First-principles data

crystal	symmetry	case	lab value	method	remark	result
Al2GaP3	P3m1, no. 156	+1.6% uniaxial strain along [0001]	-	DFT (PBEsol)	without LO-TO splitting	highest optical phonon frequency at Γ 433 cm-1
Al6NiRuTi4	Imm2, no. 44	-	-	MACE-MPA-0 (machine-learned potential)	-	lowest ω_opt(Γ) (< 0 if imaginary) 79.05 cm-1
Nb3HfBe8	Fmmm, no. 69	-	-	PET-MAD-S 1.6 (machine-learned potential)	-	mean atomic volume 11.9 Å³/atom
15R-zinc monosulfide	-	-1.5% uniaxial strain along [0001]	-	HSE06 hybrid DFT	-	mean strain normal to the load axis 0.419 %
Ca6Cd2N	Fm-3m	-0.5% biaxial strain in the (111) plane	-	HSE06 hybrid DFT	-	density of states within about 0.2 eV of the Fermi energy 0.579 states/eV per atom; strain energy 0.346 meV atom⁻¹; average in-plane normal stress (+ tensile, − compressive) -0.370 GPa
CaCd2P2	P-3m1	+2% biaxial strain in the (0001) plane	-	DFT (PBEsol)	doubtful	average high-frequency dielectric constant 12.69; isotropically averaged refractive index n(λ → ∞) 3.562
SbAlCl6	C2/m	+1% biaxial strain in the (010) plane, other dimensions held	-	GW (G₀W₀@r2SCAN)	-	calculated bandgap 6.15 eV
copper aluminium disulphide	Fdd2, no. 43	-	CuAlS2 (chalcopyrite, I-42d): refractive index = 2.4	HSE06 hybrid DFT	-	threshold energy for strong absorption (10 per micrometer) 4.238 eV; R at 589 nm 17.73 %; index of refraction at 589 nm 2.454; imaginary part of the refractive index at 589 nm 0.000; index of refraction at 193 nm 2.231; imaginary part of the refractive index at 193 nm 1.068